the surface reaction CH3CH2I_ads → CH2CH2I_ads + H_ads on Rh(111) with 3.0 × 10¹⁴ cm⁻² of preadsorbed PF3 (in-plane cell area 1.01 nm²) was studied in rev-vdW-DF2 (remark: not checked against measurements; an adsorbed state may be short-lived), where its reaction energy for separately adsorbed reactants and products equals 0.36 eV. Within optB88-vdW//rev-vdW-DF2, the dissociation of adsorbed N2H4 into 2 adsorbed NH2 on Ru(10-15) at an acac precoverage of 1.8 nm⁻² (1.69 nm² cell, acac: acetylacetonate) (remark: not checked against measurements) is found to have a reaction energy for separately adsorbed reactants and products of -2.00 eV. the reaction Si2Cl6* → 2 SiCl3* on Si/Ti-terminated C54-TiSi2(131) (axes a < b < c) was studied in RPBE//rev-vdW-DF2 (remark: not checked against measurements), where its reaction energy for separately adsorbed reactants and products equals -2.45 eV. Within optB88-vdW//rev-vdW-DF2, the surface reaction CH3CH2I_ads → C2H5_ads + I_ads on Mo(110) with 5.3 × 10¹⁴ cm⁻² of preadsorbed Br (in-plane cell area 1.12 nm²) (remark: not checked against measurements; the layer rearranges into a higher form than its reference, and a lower one may exist) is found to have a reaction energy for separately adsorbed reactants and products of -1.20 eV. Within RPBE//rev-vdW-DF2, the surface reaction CH3CHCH2_ads → CH3CHCH_ads + H_ads on Ti5Si3(0001), Si/Ti termination (remark: not checked against measurements; the program warned about an electronic state) is found to have a reaction energy for separately adsorbed reactants and products of -0.88 eV. Within rev-vdW-DF2, Ir(chd)(ads) + O(ads) → Ir(cyclo[CH2CHCHCHCHCH])(ads) + OH(ads) on Ir(100) (chd: 1,3-cyclohexadiene) (remark: this method puts whole depositions too far uphill) is found to have a reaction energy for separately adsorbed reactants and products of -0.44 eV. Within r²SCAN+rVV10//rev-vdW-DF2, the reaction HCl* → Cl* + H* on Ni-terminated δ-Ni2Si(100) (axes b < a < c) precovered with 3.8 SiCl per nm² (in-plane cell area 1.05 nm²) (remark: not checked against measurements) is found to have a reaction energy for separately adsorbed reactants and products of -0.83 eV. Within optB88-vdW//rev-vdW-DF2, the elementary step Al(CH3)3(ads) + CuI(ads) → Al(CH3)3I(ads) + Cu(ads) on θ-CuAl2(101) (Al/Cu termination) (remark: this method puts whole depositions too far uphill) is found to have a reaction energy for separately adsorbed reactants and products of 0.22 eV.